Calculated properties

Mg4PtAgGe2 in P-6m2 by DFT-PBEsol (remark: without LO-TO splitting) => top zone-centre optical mode 312 cm-1
RuCu2Ag in P3m1 by DFT-r2SCAN (remark: without LO-TO splitting) => top zone-centre optical mode 241 cm-1
strontium orthogermanate in P21/m by MS-B86bl => formation enthalpy -2.40 eV atom⁻¹
aluminum phosphate in I-4 by DFT-PBEsol => isotropic shear modulus μ (Hill approximation) 21.17 GPa, E_VRH 46.07 GPa, elastic constant C11 64.30 GPa, elastic constant C12 -28.54 GPa, elastic constant C13 12.17 GPa; vs experiment: AlPO4 (berlinite, P3121): shear modulus = 33 GPa (298 K, isotropic average, constant electric field)
RbMgTlF4 in I4mm, biaxial ε_∥ = +2.4%, (001) plane by DFT-r2SCAN => lowest zone-center optical phonon frequency (negative if imaginary) 46.88 cm-1, mean clamped-ion dielectric constant 2.577, n_avg (long-wavelength limit, mean over directions) 1.605, n_e − n_o -0.045
nickel tantalate in C2/m by DFT-r2SCAN (remark: doubtful) => directionally averaged hole effective mass (harmonic mean) 1.275 m₀
In2GeO in I-42d by HISS => calculated E_gap 0.00 eV
HfMoSe3Te in P3m1 by rVV10 => isotropic shear modulus μ (Hill approximation) 20.13 GPa, E_VRH 52.12 GPa, elastic constant C11 120.0 GPa, elastic constant C12 43.48 GPa, elastic constant C13 12.74 GPa, elastic constant C33 50.07 GPa
MgCd2Sn in P4/mmm by DFT-HSE06 => electronic DOS in a window of about ±0.2 eV centered on the Fermi energy 0.332 states/eV per atom
ScAu4In in Cmmm by DFT-r2SCAN => EPC constant λ 0.320, mean free path of electrons at 300 K 10.18 nm
Sb3O4I in P4/mmm by DFT-r2SCAN => V/N 17.8 Å³ per atom
PbSiGe2 in C2/m, uniaxially strained by +3% along [010] by DFT-PBEsol => electronic DOS in a window of about ±0.2 eV centered on the Fermi energy 0.080 states/eV per atom, strain energy 5.458 meV per atom, σ_uniaxial (tensile > 0) 2.195 GPa